First-principles data

* TiHfN in C2/m, #12: SOGGA11 DOS within ~0.4 eV of E$_F$ 0.693 states/eV per atom
* Ca2IrO4 in Cmmm: PBEsol DOS within ~0.4 eV of E$_F$ 0.410 states/eV per atom, Hill-averaged shear modulus G$_H$ 56.46 GPa, Young's modulus E in the Hill approximation 144.2 GPa, Poisson's ratio (Voigt–Reuss–Hill average) 0.277, v$_L$ (polycrystal) 5.679 km s⁻¹, polycrystalline transverse sound velocity 3.155 km s⁻¹
* ZnMn$_4$Ta in F$\bar{4}$3m, #216, neutral Mn$_{Zn}$ defect, 24 atoms/cell: LDA (remark: doubtful) DOS within ~0.4 eV of E$_F$ 1.246 states/eV per atom, spin polarization around the Fermi energy -0.70 %, M$_{tot}$ per cell 2.491 μ_B, largest on-site spin moment 2.418 μ_B
* AlB2-type NbB$_2$, S$_{B}$ defect, 1-in-16 replacement: HSE06 DOS within ~0.4 eV of E$_F$ 0.348 states/eV per atom
* Au$_2$NiCd$_3$ in P4/mmm, #123: r2SCAN DOS within ~0.4 eV of E$_F$ 0.373 states/eV per atom
* Sn$_3$Co$_2$Y$_3$ in P$\bar{1}$, #2: HSE06 DOS within ~0.4 eV of E$_F$ 0.432 states/eV per atom
* YSi2 in P6/mmm: PBEsol DOS within ~0.4 eV of E$_F$ 0.520 states/eV per atom
* Ta3MoRh2Co2 in Fmm2: GAM DOS within ~0.4 eV of E$_F$ 0.939 states/eV per atom, formation energy referenced to the Pmmm phases of Mo$_2$RhCo and Ta$_2$RhCo -6.915 meV/atom
* NpYSb$_2$ in P4/mmm, #123, La$_{Np}$ defect, 1-in-8 replacement: PBEsol DOS within ~0.4 eV of E$_F$ 1.705 states/eV per atom, spin polarization around the Fermi energy 89.82 %, M$_{tot}$ per cell 27.34 μ_B, largest on-site spin moment 3.607 μ_B
* Al$_4$NiRhIr$_2$ in P4mm, #99, neutral Ir$_{Ni}$ defect, 32 atoms/cell: LDA DOS within ~0.4 eV of E$_F$ 0.315 states/eV per atom
* Ga$_2$Sc$_5$Si in Fmmm, #69, Nb$_{Sc}$ defect (11-fold site), 1-in-20 replacement: rev-vdW-DF2 DOS within ~0.4 eV of E$_F$ 1.105 states/eV per atom
* CrNb$_2$B$_2$ in P4/mbm, #127: LDA DOS within ~0.4 eV of E$_F$ 0.355 states/eV per atom
* Al$_4$Co$_2$Sc$_3$ in P$\bar{6}$, #174: SOGGA DOS within ~0.4 eV of E$_F$ 0.605 states/eV per atom, spin polarization around the Fermi energy -7.75 %, largest on-site spin moment 0.489 μ_B
* Ba5Au2Ga in I4/mcm, neutral Ga vacancy, 32-atom cell: HSE06 DOS within ~0.4 eV of E$_F$ 0.863 states/eV per atom
* ScGe3 in P63/mmc: r2SCAN DOS within ~0.4 eV of E$_F$ 0.449 states/eV per atom
* Nb$_3$TiC$_2$N$_2$ in I4/mmm, #139, Mo$_{Nb}$ defect (next to 2 C and 4 N), 1-in-12 replacement: HSE06 DOS within ~0.4 eV of E$_F$ 0.289 states/eV per atom